{"formula": "Be3 Cd1 O4", "sg": "Pm, #6", "xc": "MACE-MPA-0 (machine-learned potential)", "mean atomic volume [A^3/atom]": 9.9}